First-principles data

compound & symmetry & case & functional & remark & result & measured \\
\hline
ordered Hf0.25Zr0.75O2 & I-42m, No. 121 & - & r²SCAN & - & D_calc 7.14 g/cm³; energy relative to the most stable decomposition products 32 meV atom⁻¹; cohesive energy (E_coh) 7.57 eV/atom & - \\
Sc2N & P-3m1 & no spin & r²SCAN+rVV10 & - & volume per atom 16 A^3/atom & - \\
BaIn2Te4 & Cccm & - & HSE06+D3 & - & total magnetic moment per atom 0.0 μB/atom & - \\
Ruddlesden-Popper Sr2TiO4 & - & - & HSE & - & calculated E_g^dir 3.76 eV; D_calc 5.05 g/cm³; energy relative to the most stable decomposition products -11 meV atom⁻¹ & density 4.7 g/cm³ \\
Ta8N13 & Pm, No. 6 & nonmagnetic calculation & r²SCAN & - & D_calc 9.95 g/cm³; cohesive energy (E_coh) 7.24 eV/atom; electronic DOS g(E_F) 0.07 per eV per atom & - \\
TmPtGa & Pnma & (101) surface & r²SCAN & on (101), next to Ga, Pt and Tm & adsorption energy ΔE_ads of N2 dissociated into neighboring fragments, calculated with r2SCAN -0.31 eV & - \\
Ta3Zn3C(111) surface & Fd-3m, No. 227 & - & r²SCAN & on the Zn side of (111), O next to Ta and Zn, H to Ta & adsorption energy ΔE_ads of H2O dissociated into neighboring fragments, calculated with r2SCAN -2.89 eV & - \\
Ta2Co & I4/mcm, No. 140 & - & r²SCAN & - & D_calc 15.19 g/cm³; energy relative to the most stable decomposition products -52 meV atom⁻¹; electronic DOS g(E_F) 0.80 per eV per atom & - \\
MgAg6Al3(010) surface & P2_1/m, No. 11 & - & r²SCAN & - & E_surf 0.9 J m-2 & - \\
NbNi2B2(103) surface & I4/mmm, No. 139 & - & r²SCAN & - & E_surf 2.8 J m-2 & - \\
Ag4Ir3W(SO4)8 & P-1 & - & r²SCANh & - & volume per atom 13 A^3/atom & - \\
GdMo5O8 & P2_1/c, No. 14 & - & r²SCAN & - & D_calc 7.99 g/cm³; energy relative to the most stable decomposition products -18 meV atom⁻¹; cohesive energy (E_coh) 6.11 eV/atom & - \\
CuCd3Zn12Se16 & I-43m & - & r²SCAN & - & volume per atom 24 A^3/atom & - \\
chalcopyrite MgSnAs2 & - & - & r²SCAN & - & minimum site-exchange energy of two unlike atoms 0.78 eV & - \\
NZP-type KZr2(AsO4)3 & - & - & r²SCAN & - & hole polaron level above the VBM 2.39 eV; E_ST (hole) 0.793 eV & - \\
ordered Sr1.75Ca0.25Ti3O8 & Cm, No. 8 & - & HSE & - & calculated band gap including spin-orbit coupling 4.54 eV; D_calc 4.24 g/cm³; energy relative to the most stable decomposition products 28 meV atom⁻¹ & - \\